Formula, Case, Functional, Remark, Result
clean (111) facet of bixbyite-structured Y2O3, surface Y atom (bonded to 6 O; 1.0 Å below the surface's top heavy atom; one of 4 alike), r2SCAN ΔSCF on r2SCAN+rVV10 geometries, "its lab check passed, but had no case like this; its calibration, in a metal, may not carry over; less sure for a transition metal in a compound", "EB(Y 3d5/2) (E_vac = 0, calibrated to one experimental line) 160.40 eV"
clean W(110), "Mo(CO)6 adsorbed on a full inhibitor layer of trichloro(propyl)silane (bound by Si(nPr)Cl3 → SiC3H7* + 3 Cl*; 1.3 per nm²), less one molecule per cell,, 1.48 nm² periodic slab model", transition-state theory on r2SCAN+rVV10, not checked against measurements; the adsorbed molecule has taken so much charge that it has all but reacted; with estimated vibrations, "Arrhenius E_des for intact molecular desorption at 250 °C 5.54 eV; log10 A (s⁻¹), molecular desorption, 250 °C 19.5; log10 of the rate constant for non-dissociative desorption in s⁻¹ at 150 °C -46.5; log10 of the rate constant for non-dissociative desorption in s⁻¹ at 250 °C -33.9; log10 of the rate constant for non-dissociative desorption in s⁻¹ at 350 °C -25.3"
amorphous InGaZnO4, "O atom (bonded to 1 In, 2 Ga and 1 Zn; 2.98 Å from the defect) at an O vacancy (charge 0; the missing O was bonded to 1 In, 1 Ga and 1 Zn; nearest metals Zn at 1.7 Å, Ga at 1.7 Å, In at 2.5 Å, Ga at 2.6 Å and In at 2.9 Å)", LAK on r2SCAN geometries, such values missed their lab check; a learned potential made the glass; includes a lasting rearrangement of the glass, ¹⁷O quadrupole coupling C_Q (eQV_zz/h) 2.08 MHz
gaseous TaHCl3, name: trichlorohydridotantalum, ωB97M-V//ωB97X-D3(BJ), -, "Ta 5d character of the excess-electron orbital in the relaxed anion 80 %; Cl 3p character of the excess-electron orbital in the relaxed anion 15 %; residual weight of the relaxed anion's extra-electron orbital after projecting out the occupied free-atom shells 5 %; r_rms (added-electron orbital, anion at its optimized geometry) 1.6 Å"